DFT results

At the LDA level, ZnO (wurtzite), Mg content 16.7% of cation sites ((0001) film, εxx = εyy = +3%, single SQS cell (Zn40Mg8O48), single ferroelectric domain) (remark: the same calculation in r2SCAN+rVV10 missed its lab check) shows a piezoelectric constant d33,f of a clamped film (along its normal) of 12.98 pm/V.
According to r²SCAN, AlN (wurtzite), Y content 33.3% of cation sites ((0001) film, εxx = εyy = -2%, single SQS cell (Al32Y16N48), single ferroelectric domain) (remark: the same calculation in r2SCAN+rVV10 missed its lab check) has a piezoelectric constant d33,f of a clamped film (along its normal) of 6.15 pm/V.
According to r²SCAN+rVV10, wurtzite AlN with Y on 16.7% of the cation sites ((0001) film at -2% biaxial strain, one quasi-random Al40Y8N48 cell, single domain) (remark: this method missed its lab check) has a piezoelectric constant d33,f of a clamped film (along its normal) of 4.15 pm/V.
At the r²SCAN+rVV10 level, Ca/Hf co-substituted wurtzite AlN with cation-site fractions of 16.7% Ca and 16.7% Hf ((0001) film, εxx = εyy = 0%, single SQS cell (Al32Ca8Hf8N48), single ferroelectric domain) (remark: this method missed its lab check) shows a piezoelectric constant d33,f of a clamped film (along its normal) of 7.77 pm/V.
At the r²SCAN level, AlN (wurtzite), Lu content 33.3% of cation sites ((0001) film, εxx = εyy = +1%, single SQS cell (Al32Lu16N48), single ferroelectric domain) (remark: the same calculation in r2SCAN+rVV10 missed its lab check) shows a piezoelectric constant d33,f of a clamped film (along its normal) of 11.12 pm/V.
At the r²SCAN level, tin-doped HfO2 in the polar Pca2_1 phase, Sn on 6.25% of cation sites (ε_biax = 0%, (111) film, one Hf30Sn2O64 SQS, monodomain, axes: 1 long, 3 along P (P = 0 in fluorite)) (remark: not checked against measurements) shows a piezoelectric constant d33,f of a clamped film (along its normal) of -2.50 pm/V.
According to r²SCAN, polar orthorhombic (Pca21) HfO2 with Y on 6.25% of the cation sites and compensating vacancies on 1.56% of the O sites ((111) film at -3% biaxial strain, one quasi-random Hf30Y2O63 cell, single domain, axis 1 the long one and 3 along the polarization as counted from fluorite) (remark: not checked against measurements) has a piezoelectric constant d33,f of a clamped film (along its normal) of -4.15 pm/V.
At the PBEsol level, tin-doped Hf0.5Zr0.5O2 in the polar Pca2_1 phase, Sn on 6.25% of cation sites (ε_biax = 0%, (001) film, one Hf15Zr15Sn2O64 SQS, monodomain, axes: 1 long, 3 along P (P = 0 in fluorite)) (remark: not checked against measurements) shows a piezoelectric constant d33,f of a clamped film (along its normal) of -4.59 pm/V.
At the r²SCAN level, GaN (wurtzite), Sc content 8.33% of cation sites ((0001) film, εxx = εyy = +1%, single SQS cell (Ga44Sc4N48), single ferroelectric domain) (remark: the same calculation in r2SCAN+rVV10 missed its lab check) shows a piezoelectric constant d33,f of a clamped film (along its normal) of 3.32 pm/V.
According to r²SCAN+rVV10, the polar Pca2₁ phase of HfO2 with 3.12 cat.% Sr and compensating vacancies on 1.56% of O sites (ε_biax = -2%, (001) film, one Hf31SrO63 SQS, monodomain, axes: 1 long, 3 along P (P = 0 in fluorite)) (remark: not checked against measurements) has a piezoelectric constant d33,f of a clamped film (along its normal) of -2.14 pm/V.
According to r²SCAN+rVV10, wurtzite GaN with Y on 8.33% of the cation sites ((0001) film at +1% biaxial strain, one quasi-random Ga44Y4N48 cell, single domain) (remark: this method missed its lab check) has a piezoelectric constant d33,f of a clamped film (along its normal) of 4.03 pm/V.
According to r²SCAN, cerium-doped Hf0.5Zr0.5O2 in the polar Pca2_1 phase, Ce on 6.25% of cation sites (ε_biax = +1%, (001) film, one Hf15Zr15Ce2O64 SQS, monodomain, axes: 1 long, 3 along P (P = 0 in fluorite)) (remark: not checked against measurements) has a piezoelectric constant d33,f of a clamped film (along its normal) of -4.87 pm/V.
According to r²SCAN+rVV10, Mg/Ti co-substituted wurtzite AlN with cation-site fractions of 8.33% Mg and 8.33% Ti ((0001) film, εxx = εyy = -1%, single SQS cell (Al40Mg4Ti4N48), single ferroelectric domain) (remark: this method missed its lab check) has a piezoelectric constant d33,f of a clamped film (along its normal) of 4.69 pm/V.
At the r²SCAN+rVV10 level, wurtzite Al0.67Sc0.33N with Y on 8.33% of the cation sites ((0001) film at +2% biaxial strain, one quasi-random Al28Sc16Y4N48 cell, single domain) (remark: this method missed its lab check) shows a piezoelectric constant d33,f of a clamped film (along its normal) of 21.48 pm/V.
At the r²SCAN+rVV10 level, ZnO (wurtzite), Mg content 66.7% of cation sites ((0001) film, εxx = εyy = 0%, single SQS cell (Mg32Zn16O48), single ferroelectric domain) (remark: this method missed its lab check) shows a piezoelectric constant d33,f of a clamped film (along its normal) of 10.09 pm/V.
According to r²SCAN, polar orthorhombic (Pca21) HfO2 with Ca on 3.12% of the cation sites and compensating vacancies on 1.56% of the O sites ((111) film at 0% biaxial strain, one quasi-random Hf31CaO63 cell, single domain, axis 1 the long one and 3 along the polarization as counted from fluorite) (remark: not checked against measurements) has a piezoelectric constant d33,f of a clamped film (along its normal) of -2.14 pm/V.
At the r²SCAN+rVV10 level, the polar Pca2₁ phase of ZrO2 with 6.25 cat.% Sc and compensating vacancies on 1.56% of O sites (ε_biax = -3%, (001) film, one Zr30Sc2O63 SQS, monodomain, axes: 1 long, 3 along P (P = 0 in fluorite)) (remark: not checked against measurements; functionals disagree widely) shows a piezoelectric constant d33,f of a clamped film (along its normal) of -0.85 pm/V.
At the r²SCAN level, GaN (wurtzite), Sc content 25% of cation sites ((0001) film, εxx = εyy = +2%, single SQS cell (Ga36Sc12N48), single ferroelectric domain) (remark: the same calculation in r2SCAN+rVV10 missed its lab check) shows a piezoelectric constant d33,f of a clamped film (along its normal) of 8.67 pm/V.
At the r²SCAN level, AlN (wurtzite), Sc content 50% of cation sites ((0001) film, εxx = εyy = +1%, single SQS cell (Al24Sc24N48), single ferroelectric domain) (remark: not checked against measurements) shows a piezoelectric constant d33,f of a clamped film (along its normal) of 35.22 pm/V.
According to PBEsol, wurtzite GaN with Lu on 8.33% of the cation sites ((0001) film at -1% biaxial strain, one quasi-random Ga44Lu4N48 cell, single domain) (remark: the same calculation in r2SCAN+rVV10 missed its lab check) has a piezoelectric constant d33,f of a clamped film (along its normal) of 2.32 pm/V.
According to PBEsol, Hf0.5Zr0.5O2 in the polar orthorhombic Pca2_1 phase (ε_biax = -1%, (101) film, one Hf16Zr16O64 SQS, monodomain, axes: 1 long, 3 along P (P = 0 in fluorite)) (remark: not checked against measurements) has a piezoelectric constant d33,f of a clamped film (along its normal) of -4.50 pm/V.
At the r²SCAN+rVV10 level, the polar Pca2₁ phase of HfO2 with 6.25 cat.% La and compensating vacancies on 1.56% of O sites (ε_biax = +3%, (001) film, one Hf30La2O63 SQS, monodomain, axes: 1 long, 3 along P (P = 0 in fluorite)) (remark: not checked against measurements) shows a piezoelectric constant d33,f of a clamped film (along its normal) of -10.59 pm/V.
At the PBEsol level, Zn/Hf co-substituted wurtzite GaN with cation-site fractions of 16.7% Zn and 16.7% Hf ((0001) film, εxx = εyy = 0%, single SQS cell (Ga32Zn8Hf8N48), single ferroelectric domain) (remark: the same calculation in r2SCAN+rVV10 missed its lab check) shows a piezoelectric constant d33,f of a clamped film (along its normal) of 6.08 pm/V.
According to r²SCAN, GaN (wurtzite), B content 4.17% of cation sites ((0001) film, εxx = εyy = -3%, single SQS cell (Ga46B2N48), single ferroelectric domain) (remark: the same calculation in r2SCAN+rVV10 missed its lab check) has a piezoelectric constant d33,f of a clamped film (along its normal) of 0.69 pm/V.
According to LDA, AlN (wurtzite), In content 16.7% of cation sites ((0001) film, εxx = εyy = -1%, single SQS cell (Al40In8N48), single ferroelectric domain) (remark: the same calculation in r2SCAN+rVV10 missed its lab check) has a piezoelectric constant d33,f of a clamped film (along its normal) of 3.38 pm/V.
According to r²SCAN, polar ZrO2 (Pca2_1, No. 29) with 12.5% La occupancy of the cation positions, the dopants grouped on adjoining sites and 3.12% of the O positions left empty to compensate (mechanically free, Zr28La4O62 cell, monodomain, long axis as 1, polarization as 3, sign of P taken from the fluorite reference) (remark: not checked against measurements; the polar phase is strongly distorted) has a piezoelectric constant d33,f of a clamped film (along c) of 15.98 pm/V.
At the PBEsol level, the polar Pca2₁ phase of Hf0.5Zr0.5O2 with 6.25 cat.% Mg and compensating vacancies on 3.12% of O sites (ε_biax = 0%, (001) film, one Hf15Zr15Mg2O62 SQS, monodomain, axes: 1 long, 3 along P (P = 0 in fluorite)) (remark: not checked against measurements) shows a piezoelectric constant d33,f of a clamped film (along its normal) of -1.93 pm/V.
At the r²SCAN level, HfO2 in the polar orthorhombic Pca2_1 phase (ε_biax = +1%, (001) film, monodomain, axes: 1 long, 3 along P (P = 0 in fluorite)) (remark: not checked against measurements) shows a piezoelectric constant d33,f of a clamped film (along its normal) of -4.12 pm/V.
At the r²SCAN+rVV10 level, the polar Pca2₁ phase of Hf0.5Zr0.5O2 with 6.25 cat.% Lu and compensating vacancies on 1.56% of O sites (ε_biax = +2%, (111) film, one Hf15Zr15Lu2O63 SQS, monodomain, axes: 1 long, 3 along P (P = 0 in fluorite)) (remark: not checked against measurements) shows a piezoelectric constant d33,f of a clamped film (along its normal) of 0.26 pm/V.
At the LDA level, the polar Pca2₁ phase of Hf0.5Zr0.5O2 with 6.25 cat.% Sc and compensating vacancies on 1.56% of O sites (ε_biax = -3%, (111) film, one Hf15Zr15Sc2O63 SQS, monodomain, axes: 1 long, 3 along P (P = 0 in fluorite)) (remark: not checked against measurements) shows a piezoelectric constant d33,f of a clamped film (along its normal) of -3.36 pm/V.
According to LDA, Zn/Si co-substituted wurtzite AlN with cation-site fractions of 8.33% Zn and 8.33% Si ((0001) film, εxx = εyy = -2%, single SQS cell (Al40Zn4Si4N48), single ferroelectric domain) (remark: the same calculation in r2SCAN+rVV10 missed its lab check) has a piezoelectric constant d33,f of a clamped film (along its normal) of 2.79 pm/V.
At the r²SCAN+rVV10 level, HfO2, polar orthorhombic Pca21 structure, O sublattice 3.12% vacant with no charge compensation ((111) thin film biaxially strained by +2%, Hf32O62 simulation cell, single-domain state, x_1 along the long axis, x_3 along P measured from fluorite) (remark: not checked against measurements) shows a piezoelectric constant d33,f of a clamped film (along its normal) of -0.86 pm/V.